Within vdW-DF3-opt2, TiRhP [No. 216] is found to have a V/N of 15.7 Å³ per atom. Within SevenNet-l3i5 (machine-learned potential), Ca2CuAl3 [No. 194] is found to have an elastic stiffness constant C44 of 25.70 GPa, a VRH Poisson's ratio of 0.305, an aggregate compressional wave velocity V_P of 5.518 km s⁻¹, a shear sound speed (polycrystalline) of 2.923 km s⁻¹ and a Debye temperature Θ_D from the average sound velocity of 356.2 K. Within r2SCAN, neutral Zn(La) (site 1 of 2) in La3ZnO6 [No. 36] (pure-element reservoirs, 40-atom supercell) is found to have a formation energy of 9.25 eV. Within SevenNet-l3i5 (machine-learned potential), Pb substituting for Zr in Ruddlesden-Popper Ba2ZrO4 [I4/mmm] (1 in 5) is found to have a substitution energy E_sub of 7.46 eV. CaMgAuIn [No. 36] was studied in PBEsol, where its V/N equals 22.9 Å³ per atom. the Rb2KRhCl6(10-10) surface [No. 164] (12.1 Å thin film) was studied in PBEsol, where its surface energy per unit area equals 0.09 J/m2. Within r2SCAN, In(Pd) (site 4 of 5) in TaFePd14 [No. 123] (1-in-28 replacement) is found to have a DOS near E_F (about ±0.4 eV) of 0.784 states/eV per atom, a degree of spin polarisation around E_F of -11.13 %, a net magnetic moment of the simulation cell (spin only) of 8.351 μB and a largest atomic spin magnetic moment of 3.569 μB. Within PBEsol, neutral V(Ge) in HfGe2SiO8 [No. 12] (24-site supercell) is found to have a net magnetic moment of the simulation cell (spin only) of 4 μB and a largest atomic spin magnetic moment of 0.605 μB.